First-principles data

Calculations on Ca2AgF6 (calcium silver fluoride) (space group P42/mnm) with DFT-r2SCAN yield a formation energy per atom of -3.2 eV atom⁻¹.
Calculations on CaPb(BO3)2 (space group R-3) with DFT-r2SCAN yield a formation energy per atom of -2.4 eV atom⁻¹.
With r²SCAN+rVV10, we obtain for RbI2 (rubidium iodide) (space group I4/mmm) a formation energy per atom of -1.1 eV atom⁻¹.
With DFT-r2SCAN, we obtain for intermetallic VGa2Al8 (space group C2/m) a formation energy per atom of -0.1 eV atom⁻¹.
With r²SCAN+rVV10, we obtain for KOH·4H2O (space group P21/c) a formation energy per atom of -1.2 eV atom⁻¹.
With DFT-r2SCAN, we obtain for Fe5Ni5Ir2 (space group C2/m) a formation energy per atom of -0.1 eV atom⁻¹.
With r²SCAN+U, we obtain for CoPaO4 (cobalt protactinium oxide) (space group P4/nbm) a formation energy per atom of -2.7 eV atom⁻¹.
Calculations on K2Li2TeSe (space group P4mm) with r²SCAN+rVV10 yield a formation energy per atom of -1.3 eV atom⁻¹.